Computed values

monoclinic HfO2 [P21/c], S on O's site next to Ti on Hf's site, charge -1, spin 1/2, on the O site with 3 Hf at a mean 2.08 Å, about C1 symmetry, nucleus: S with 1 Ti at 2.31 Å and 2 Hf at 2.40 to 2.49 Å, part of the defect, 2.31 Å from the atom with the most spin / DFT-HSE06 (remark: the isotropic part lacks core polarization) / isotropic ³³S hyperfine constant -7.60 MHz / b(³³S) [A∥ = a + 2b] -0.81 MHz
zinc-blende GaP [F-43m], N on P's site next to S on P's site, charge 0, spin 1/2, about Cs symmetry, nucleus: S with 4 Ga at 2.40 to 2.59 Å, part of the defect, 2.59 Å from the atom with the most spin / DD-PBE0 on HSE06 geometries (remark: this charge is never the stable one; the isotropic part lacks core polarization) / isotropic ³³S hyperfine constant 78.0 MHz / b(³³S) [A∥ = a + 2b] 2.19 MHz